Task: estimate the PET-MAD-S 1.6+D3(BJ) (machine-learned potential) result for K₃GeSe₃ [C2/m, No. 12] (biaxial ε_∥ = -2.4%, (010) plane).
Answer: strain energy E_s 5.709 meV/atom and mean in-plane normal stress in the tension-positive convention -1.288 GPa

Task: estimate the r2SCAN result for SrBaS₂O₈ [R-3, No. 148].
Answer: average electron effective mass 0.48 m₀

Q: What does MGGAC give for In₅Al₂As₄Bi₃ [R3m, No. 160]?
A: The mean density of states in a window of roughly ±0.4 eV centred on E_F is 0.038 states/eV per atom.

Q: What does HSE06 give for MgMoIr2 [P4/mmm] (remark: doubtful: it includes the strain energy of another functional's geometry)?
A: The formation energy from the elements is -0.38 eV per atom.

Q: What does r2SCAN give for Al₂InLi₃Se₆ [I-4, No. 82]?
A: The hole eff. mass (directional harmonic avg.) is 0.634 m₀ and the highest Gamma-point phonon wavenumber of the calculated cell is 399.8 1/cm.

Task: estimate the LDA result for ZnRh₅ [P4/mmm, No. 123] (biaxial ε_∥ = +1.6%, (001) plane).
Answer: mean density of states in a window of roughly ±0.2 eV centred on E_F 1.246 states/eV per atom, strain energy E_s 7.449 meV/atom and mean in-plane normal stress in the tension-positive convention 5.262 GPa

Task: estimate the r2SCAN result for HgBeSi₂P₄ [I-4, No. 82] (remark: doubtful).
Answer: average electron effective mass 0.42 m₀

Task: estimate the r2SCAN result for Heusler InPd₂Gd (biaxial ε_∥ = +1%, (001) plane).
Answer: mean density of states in a window of roughly ±0.2 eV centred on E_F 0.533 states/eV per atom, mean Fermi speed 6.566 10⁵ m/s, spin polarisation in the vicinity of the Fermi level 0.96 %, largest local magnetic moment (spin contribution) 7.116 μ_B, strain energy E_s 1.227 meV/atom and mean in-plane normal stress in the tension-positive convention 1.095 GPa